First-principles data

Q: What does DFT (PBEsol) give for a neutral native Zn interstitial (Zn(i)) in rhombohedral CdMg2O5Zn2 (space group R3m) (30-atom host supercell)?
A: The largest displacement magnitude among host-lattice atoms is 2.244 angstrom.

Q: What does DFT (PBE) give for a neutral vacancy on the O sublattice (V(O)) (site 3 of 4) in orthorhombic hafnium zirconate (HfZrO4) (space group Pmmn) (48-atom host supercell)?
A: The largest displacement magnitude among host-lattice atoms is 0.182 angstrom.

Task: estimate the DFT (PBEsol) result for a neutral native Se interstitial (Se(i)) in trigonal HgS3SeZn3 (space group P3m1) (32-atom host supercell).
Answer: largest displacement magnitude among host-lattice atoms 1.417 angstrom

Task: estimate the DFT (PBEsol) result for a neutral Li interstitial in Al2PAs (space group P-4m2) (64-atom cell).
Answer: largest displacement magnitude among host-lattice atoms 0.155 angstrom

Task: estimate the DFT (PBEsol) result for a neutral O interstitial in hexagonal-diamond Ge (space group P63/mmc) (36-atom cell).
Answer: largest displacement magnitude among host-lattice atoms 0.442 angstrom

Q: What does PBE+D3(BJ) give for a neutral H interstitial (H(i)) in monoclinic I8MgPb3 (space group P2/m) (24-atom host supercell)?
A: The largest displacement magnitude among host-lattice atoms is 0.154 angstrom.

Q: What does DFT (PBE) give for a neutral Li interstitial (Li(i)) in chalcopyrite copper gallium ditelluride (space group I-42d) (32-atom host supercell)?
A: The largest displacement magnitude among host-lattice atoms is 0.141 angstrom.

Q: What does DFT (PBEsol) give for a neutral Cu interstitial (Cu(i)) in monoclinic indium pyrosilicate (In2Si2O7) (space group C2/m) (33-atom host supercell)?
A: The largest displacement magnitude among host-lattice atoms is 0.714 angstrom.

Q: What does DFT (PBE) give for a neutral O interstitial (O(i)) in trigonal C4Si2TaTi (space group P3m1) (32-atom host supercell)?
A: The largest displacement magnitude among host-lattice atoms is 0.097 angstrom.

Q: What does r2SCAN+D3(BJ) give for a neutral native S interstitial (S(i)) in monoclinic SSb6Se4Te4 (space group Cm) (30-atom host supercell)?
A: The largest displacement magnitude among host-lattice atoms is 0.872 angstrom.

Q: What does DFT (PBEsol) give for a neutral vacancy on the C sublattice (V(C)) in rhombohedral AlCInTe (space group R3m) (28-atom host supercell)?
A: The largest displacement magnitude among host-lattice atoms is 0.738 angstrom.

Task: estimate the DFT (PBEsol) result for a neutral native O interstitial (O(i)) in monoclinic NbO3Ta (space group Cm) (30-atom host supercell).
Answer: largest displacement magnitude among host-lattice atoms 1.056 angstrom

Q: What does DFT (PBE) give for a neutral native In interstitial (In(i)) in cubic CuIn2O4 (space group Fd-3m) (28-atom host supercell)?
A: The largest displacement magnitude among host-lattice atoms is 0.932 angstrom.

Q: What does DFT (PBE) give for a neutral H interstitial (H(i)) in BC8 elemental silicon (32-atom host supercell)?
A: The largest displacement magnitude among host-lattice atoms is 0.106 angstrom.

Task: estimate the DFT (PBEsol) result for a neutral native O interstitial (O(i)) in α-chromic oxide (40-atom host supercell).
Answer: largest displacement magnitude among host-lattice atoms 0.721 angstrom

Q: What does DFT-LDA give for a neutral H interstitial (H(i)) in tetragonal Co6TaTi (space group P4/mmm) (32-atom host supercell)?
A: The largest displacement magnitude among host-lattice atoms is 0.035 angstrom.

Task: estimate the r2SCAN meta-GGA result for a neutral vacancy on the vanadium sublattice (v(V)) in C15 V2Zr (space group Fd-3m) (24-atom host supercell).
Answer: largest displacement magnitude among host-lattice atoms 0.130 angstrom

Q: What does DFT (PBEsol) give for a neutral Cu interstitial (Cu(i)) in rhombohedral germanium(II) sulfide (GeS) (space group R3m) (32-atom host supercell)?
A: The largest displacement magnitude among host-lattice atoms is 0.328 angstrom.

Task: estimate the DFT (PBEsol) result for a neutral O interstitial (O(i)) in monoclinic As4In5Sb (space group Cm) (30-atom host supercell).
Answer: largest displacement magnitude among host-lattice atoms 0.543 angstrom

Q: What does DFT (PBEsol) give for a neutral Cu interstitial (Cu(i)) in monoclinic NbO5V (space group Cc) (28-atom host supercell)?
A: The largest displacement magnitude among host-lattice atoms is 0.214 angstrom.

Task: estimate the DFT (PBEsol) result for a neutral Cu interstitial in LiNbF6 (space group R-3) (under -2% of biaxial strain in the (0001) plane ({111} on the underlying cubic axes), 32-atom cell).
Answer: largest displacement magnitude among host-lattice atoms 0.344 angstrom

Task: estimate the DFT (PBE) result for a neutral Pd interstitial in RuPdSi4 (space group R-3m) (24-atom cell).
Answer: largest displacement magnitude among host-lattice atoms 2.324 angstrom

Task: estimate the DFT (PBEsol) result for a neutral native Mg interstitial (Mg(i)) in hexagonal close-packed elemental magnesium (36-atom host supercell).
Answer: largest displacement magnitude among host-lattice atoms 0.999 angstrom

Task: estimate the DFT (PBE) result for a neutral native Hf interstitial (Hf(i)) in orthorhombic Hf3NbO8 (space group Pmm2) (24-atom host supercell).
Answer: largest displacement magnitude among host-lattice atoms 0.242 angstrom

Task: estimate the DFT (PBEsol) result for a neutral vacancy on the N sublattice (V(N)) (site 2 of 3) in monoclinic Al2B3N5 (space group C2) (30-atom host supercell).
Answer: largest displacement magnitude among host-lattice atoms 0.240 angstrom

Q: What does DFT (PBEsol) give for a neutral Li interstitial in InGa3Al2N6 (space group P3m1) (36-atom cell)?
A: The largest displacement magnitude among host-lattice atoms is 0.130 angstrom.

Q: What does r2SCAN meta-GGA give for a neutral C interstitial (C(i)) in orthorhombic MoN3Nb2 (space group Cmcm) (36-atom host supercell)?
A: The largest displacement magnitude among host-lattice atoms is 0.693 angstrom.

Task: estimate the DFT (PBEsol) result for a neutral native Y interstitial (Y(i)) in rhombohedral N5Sc3Y2 (space group R-3m) (30-atom host supercell).
Answer: largest displacement magnitude among host-lattice atoms 0.506 angstrom

Task: estimate the PBE+D3(BJ) result for a neutral Li interstitial (Li(i)) in hexagonal MoS4W (space group P-6m2) (24-atom host supercell).
Answer: largest displacement magnitude among host-lattice atoms 0.079 angstrom

Q: What does r2SCAN meta-GGA give for a neutral vacancy on the Cr sublattice (V(Cr)) (next to 1 C) in monoclinic CCr2NNb2 (space group P2_1/m) (24-atom host supercell)?
A: The largest displacement magnitude among host-lattice atoms is 0.091 angstrom.

Task: estimate the PBE+D3(BJ) result for a neutral H interstitial (H(i)) in rhombohedral BrINi (space group R3m) (24-atom host supercell).
Answer: largest displacement magnitude among host-lattice atoms 0.439 angstrom

Q: What does DFT (PBEsol) give for a neutral F interstitial (F(i)) in trigonal C5Si4Sn (space group P3m1) (30-atom host supercell)?
A: The largest displacement magnitude among host-lattice atoms is 0.135 angstrom.